SrHgPb [P63mc], (10-12) surface, ending in half a plane of Hg over Pb and 2 Sr by r²SCAN → work function φ 3.22 eV
(101) YZr2N3 surface [I4/mmm, tetragonal], terminated by a half layer of Y, with N beneath by r²SCAN → work function φ 2.80 eV
SrRhTeO6 [P312], (10-11) surface, ending in 2 O over Rh by r²SCAN → work function φ 5.34 eV
(31-2) PtTi4S8 surface [C2/m, monoclinic], terminated by a half layer of Pt, with 2 S beneath by r²SCAN → work function φ 5.25 eV
Ni2FeO4 [Fd-3m], (111) surface, ending in O (out of 3 O) over O by r²SCAN → work function φ 6.62 eV
(101) Sc3AgZn2 surface [P4/mmm, tetragonal], ScZn-terminated, with ScAg beneath by r²SCAN → work function φ 3.53 eV
(0001) ordered Hf0.5Zr0.5Sb0.5P0.5 surface [P63mc, hexagonal], Zr-terminated, with P beneath by r²SCAN → work function φ 4.04 eV
Pd5InP [P4/mmm], (001) surface, ending in 2 Pd over P by r²SCAN → work function φ 5.05 eV
FeCr2Se4 [C2/m], (100) surface, ending in Cr over Se by r²SCAN → work function φ 5.67 eV
(101) Fe7Si surface [I4/mmm, tetragonal], Fe-terminated, with Fe, Fe, Fe, Fe, Fe and Si beneath by r²SCAN → work function φ 4.07 eV
(001) Fe2MnAl surface [I4mm, tetragonal], MnAl-terminated, with 2 Fe beneath by r²SCAN → work function φ 4.53 eV
Co2O(PO4) [I41/amd, tetragonal], (103) slab, O-terminated, with P beneath by r²SCAN → work function φ 7.54 eV
(211) Cu2InO4 surface [I41/a, tetragonal], Cu-terminated, with O beneath by r²SCAN → work function φ 5.57 eV
(101) Nb2AuSn surface [I4/mmm, tetragonal], Nb-terminated, with Au beneath by r²SCAN → work function φ 3.38 eV
V2Ru3Zn [P4/mmm], (100) surface, ending in 3 Ru over V2Zn by r²SCAN → work function φ 3.93 eV
MnGa3 [P42/mnm], (100) surface, ending in Mn over 2 Ga by r²SCAN → work function φ 4.36 eV
YPt5Al2 [I4/mmm], (101) surface, ending in Pt over Al, Pt and Y by r²SCAN → work function φ 4.54 eV
(001) CuAuAl4 surface [P4/mmm, tetragonal], terminated by 2 Al, with Cu beneath by r²SCAN → work function φ 4.27 eV
(110) Tl2PdSe2 surface [Pbam, orthorhombic], Tl-terminated, with Se and Tl beneath by r2SCAN+rVV10 → work function φ 3.74 eV
(10-14) Zr2NiAs2 surface [P63/mmc, hexagonal], As-terminated, with Zr beneath by r²SCAN → work function φ 4.00 eV
(110) Cu2AlSe2S surface [Cc, monoclinic], Se-terminated, with Al and Se beneath by r²SCAN → work function φ 5.90 eV
VIrSi [Pnma], (210) surface, ending in Si over V by r²SCAN → work function φ 4.74 eV
(001) La6SnBi surface [P4/mmm, tetragonal], terminated by 2 La, with LaSn beneath by r²SCAN → work function φ 2.91 eV
(100) Ti3VN4 surface [Pm-3m, cubic], Ti2N2-terminated, with TiVN2 beneath by r²SCAN → work function φ 2.82 eV
DyNiP [P63/mmc], (0001) surface, ending in Dy over Ni by r²SCAN → work function φ 3.87 eV
(100) Y6Ru2In surface [Immm, orthorhombic], Y-terminated, with Y and Y2Ru2In beneath by r²SCAN → work function φ 2.71 eV
(110) DyMn12 surface [I-4m2, tetragonal], DyMn2-terminated, with 2 Mn beneath by r²SCAN → work function φ 3.53 eV
(010) EuAuIn4 surface [Cmcm, orthorhombic], In-terminated, with Eu beneath by r²SCAN → work function φ 3.82 eV
(110) La4Rh3 surface [I-43d, cubic], Rh-terminated, with La beneath by r²SCAN → work function φ 2.71 eV
Y3Au2 [P4/mbm], (100) surface, ending in Au over Y by r²SCAN → work function φ 3.25 eV
(0001) Zr6NiAs2 surface [P-62m, hexagonal], Zr3As2-terminated, with Zr3Ni beneath by r²SCAN → work function φ 3.42 eV
(110) B2 LuCd surface, LuCd-terminated, with LuCd beneath by r²SCAN → work function φ 3.89 eV